r²SCANh run on PbLu15W7ReO48 (space group P1) finished: theoretical density = 9.72 g/cm3, formation energy ΔEcp relative to the most competing phases = 11 meV atom⁻¹
rev-vdW-DF2 run on Y3C4I2 (space group C2) finished: theoretical density = 5.05 g/cm3, formation energy ΔEcp relative to the most competing phases = 31 meV atom⁻¹, density of states at the Fermi level = 0.21 per eV per atom
r²SCAN+rVV10 run on ZnIn2SiP4 (space group I-4) finished: theoretical density = 4.25 g/cm3, formation energy ΔEcp relative to the most competing phases = 16 meV atom⁻¹, crystal binding energy relative to isolated atoms = 3.61 eV atom⁻¹
r2SCAN meta-GGA run on Mg3Ni2 (space group P4132) finished: theoretical density = 4.13 g/cm3, formation energy ΔEcp relative to the most competing phases = 99 meV atom⁻¹, crystal binding energy relative to isolated atoms = 2.92 eV atom⁻¹, density of states at the Fermi level = 0.64 per eV per atom
r2SCAN meta-GGA run on ZnBeSiO4 (space group I-4) finished: theoretical density = 3.89 g/cm3, formation energy ΔEcp relative to the most competing phases = 31 meV atom⁻¹, crystal binding energy relative to isolated atoms = 5.65 eV atom⁻¹
r²SCAN+rVV10 run on BaSrCdMoO6 (space group R-3) finished: theoretical density = 6.31 g/cm3, formation energy ΔEcp relative to the most competing phases = 11 meV atom⁻¹, crystal binding energy relative to isolated atoms = 5.41 eV atom⁻¹
r²SCAN+rVV10 run on MnSn2 (space group I4/mcm) finished: theoretical density = 7.84 g/cm3, crystal binding energy relative to isolated atoms = 3.50 eV atom⁻¹, density of states at the Fermi level = 0.357 per eV per atom
r²SCAN+U run on Mg8Mo16O31N (space group Cm) finished: theoretical density = 5.50 g/cm3, formation energy ΔEcp relative to the most competing phases = 27 meV atom⁻¹
r²SCAN+rVV10 run on Ca2SnON2 (space group P-3m1) finished: theoretical density = 5.11 g/cm3, formation energy ΔEcp relative to the most competing phases = 4 meV atom⁻¹, crystal binding energy relative to isolated atoms = 4.95 eV atom⁻¹
r²SCAN+rVV10 run on K2(NO2)Br (space group Pbca) finished: theoretical density = 2.42 g/cm3, formation energy ΔEcp relative to the most competing phases = 33 meV atom⁻¹, crystal binding energy relative to isolated atoms = 3.63 eV atom⁻¹
r2SCAN meta-GGA run on Ta4FeCo3Ge4 (space group P-43m) finished: theoretical density = 11.29 g/cm3, formation energy ΔEcp relative to the most competing phases = 41 meV atom⁻¹, crystal binding energy relative to isolated atoms = 5.90 eV atom⁻¹, density of states at the Fermi level = 0.14 per eV per atom
r²SCAN+rVV10 run on Hf2ZnBi2 (space group I4/mmm) finished: theoretical density = 11.64 g/cm3, crystal binding energy relative to isolated atoms = 4.17 eV atom⁻¹, density of states at the Fermi level = 0.564 per eV per atom
r²SCAN+rVV10 run on Sr3La4O3 (space group I4/mmm) finished: theoretical density = 5.82 g/cm3, formation energy ΔEcp relative to the most competing phases = 127 meV atom⁻¹, crystal binding energy relative to isolated atoms = 4.88 eV atom⁻¹, density of states at the Fermi level = 0.41 per eV per atom
r2SCAN meta-GGA run on Ni8O7 (space group P-3m1) finished: theoretical density = 6.95 g/cm3, formation energy ΔEcp relative to the most competing phases = 61 meV atom⁻¹, crystal binding energy relative to isolated atoms = 4.82 eV atom⁻¹
r2SCAN meta-GGA run on InGaTe2 (space group Pbca) finished: theoretical density = 5.27 g/cm3, formation energy ΔEcp relative to the most competing phases = 12 meV atom⁻¹, crystal binding energy relative to isolated atoms = 2.90 eV atom⁻¹
r²SCAN+rVV10 run on BaHf6N8 (space group Pmm2) finished: theoretical density = 10.41 g/cm3, formation energy ΔEcp relative to the most competing phases = 27 meV atom⁻¹, crystal binding energy relative to isolated atoms = 7.24 eV atom⁻¹
r2SCAN meta-GGA run on Na3ReO4(O2) (space group I4/mcm) finished: theoretical density = 4.07 g/cm3, formation energy ΔEcp relative to the most competing phases = 234 meV atom⁻¹, crystal binding energy relative to isolated atoms = 4.30 eV atom⁻¹
r²SCAN+rVV10 run on Ag2CdSiSe3S (space group Cm) finished: theoretical density = 5.33 g/cm3, formation energy ΔEcp relative to the most competing phases = 43 meV atom⁻¹, crystal binding energy relative to isolated atoms = 3.40 eV atom⁻¹
r2SCAN meta-GGA run on Sc4Nb4F27 (space group P-1) finished: theoretical density = 3.67 g/cm3, formation energy ΔEcp relative to the most competing phases = 29 meV atom⁻¹, crystal binding energy relative to isolated atoms = 5.54 eV atom⁻¹
r2SCAN meta-GGA run on Ca2As2O7 (space group P41212) finished: theoretical density = 3.85 g/cm3, formation energy ΔEcp relative to the most competing phases = 9 meV atom⁻¹, crystal binding energy relative to isolated atoms = 4.98 eV atom⁻¹
r2SCAN meta-GGA run on SrGeO3 (space group P-1) finished: theoretical density = 4.59 g/cm3, formation energy ΔEcp relative to the most competing phases = -40 meV atom⁻¹, crystal binding energy relative to isolated atoms = 5.36 eV atom⁻¹ [expt.: density 4.47 g/cm³ (triclinic, direct density measurement)]
r2SCAN meta-GGA run on Hf10Ga4Sn3 (space group P31m), spin-paired calculation finished: theoretical density = 11.61 g/cm3, crystal binding energy relative to isolated atoms = 5.44 eV atom⁻¹, density of states at the Fermi level = 0.835 per eV per atom
r2SCAN meta-GGA run on Be4Si3BC3N (space group P63mc) finished: theoretical density = 2.89 g/cm3, formation energy ΔEcp relative to the most competing phases = 61 meV atom⁻¹, crystal binding energy relative to isolated atoms = 5.62 eV atom⁻¹
r²SCAN+U run on UVO5 (space group Pbcm) finished: theoretical density = 6.63 g/cm3, formation energy ΔEcp relative to the most competing phases = -13 meV atom⁻¹ [expt.: density 6.71 g/cm³ (single crystal, X-ray diffraction)]